First-principles data

With anisotropic Eliashberg theory in r²SCAN, we obtain for orthorhombic Ge₃Hf₃MoTc₂ [Amm2] a Tc (anisotropic Eliashberg, r2SCAN) of 0.8 K.

Calculations on orthorhombic BrClSn [Pnma] with rev-vdW-DF2 yield a ΔEf of -1.01 eV per atom.